LDA+SOC gives hexagonal Ni3Sn a DOS near EF (about ±0.2 eV) of 0.584 states/eV per atom.

PBEsol predicts that Sc4RuIr3 (space group I4/mmm) has a DOS near EF (about ±0.2 eV) of 0.300 states/eV per atom, a polycrystalline shear modulus in the Voigt-Reuss-Hill approximation of 84.57 GPa, a Young's modulus (Voigt–Reuss–Hill average) of 219.1 GPa, a C11 of 290.7 GPa, a C12 of 123.9 GPa and a C13 of 120.6 GPa.

AM05 gives TiRuAuPt (space group Pmmm) a DOS near EF (about ±0.2 eV) of 0.669 states/eV per atom and an average vF of 3.342 10⁵ m/s.

LDA predicts that orthorhombic LaAgGa2Al (space group Imm2, No. 44) has a DOS near EF (about ±0.2 eV) of 0.249 states/eV per atom.

PBEsol predicts that orthorhombic Fe5Ga (space group Cmmm, No. 65) (+0.8% biaxial strain in the (001) plane) has a DOS near EF (about ±0.2 eV) of 0.898 states/eV per atom, a near-EF spin polarization of -12.32 %, a max. atomic spin moment ms of 2.344 μB, a strain energy Es of 0.760 meV per atom and a ⟨σ∥⟩ (tension positive) of 1.106 GPa.

HSE06+D3(BJ) predicts that trigonal TaWS2Se2 (space group P3m1, No. 156) (+3% biaxial strain in the (0001) plane, other dimensions held) has a DOS near EF (about ±0.2 eV) of 0.358 states/eV per atom, a strain energy Es of 27.96 meV per atom and a ⟨σ∥⟩ (tension positive) of 7.702 GPa.

PBEsol gives ZrFe2Ga (space group Fm-3m) (on the lattice of TiFe2Ga) a DOS near EF (about ±0.2 eV) of 1.060 states/eV per atom, an average vF of 2.161 10⁵ m/s, a near-EF spin polarization of -55.73 % and a max. atomic spin moment ms of 0.386 μB.

LAK gives tetragonal Hf2CN (space group P4/nmm, No. 129) a DOS near EF (about ±0.2 eV) of 0.183 states/eV per atom.

HSE06 gives trigonal TiV3In2C2 (space group P3m1, No. 156) a DOS near EF (about ±0.2 eV) of 0.357 states/eV per atom.

r2SCAN+SOC predicts that La3CuGe3 (space group Imm2) (-3% biaxial strain in the (001) plane) has a DOS near EF (about ±0.2 eV) of 0.732 states/eV per atom.

LDA predicts that cubic Ir7Ga (space group Fm-3m, No. 225) has a DOS near EF (about ±0.2 eV) of 0.938 states/eV per atom.

PBEsol gives hexagonal PdAl2 (space group P-62m, No. 189) a DOS near EF (about ±0.2 eV) of 0.335 states/eV per atom.